Computed values

cubic perovskite CaCsH3 by r²SCAN shifted to the HSE06 gap -> onset of direct absorption at 10 per μm 4.74 eV, direct absorption at 589 nm 0.00 per μm, efficiency of an ideal solar cell 0.5 μm thick by direct absorption 0.0 %
F12Mg3MnRb4 (Im-3m, cubic) by r²SCAN+U shifted to the HSE06 gap -> onset of direct absorption at 10 per μm 9.49 eV, direct absorption at 589 nm 0.00 per μm, efficiency of an ideal solar cell 0.5 μm thick by direct absorption 0.0 %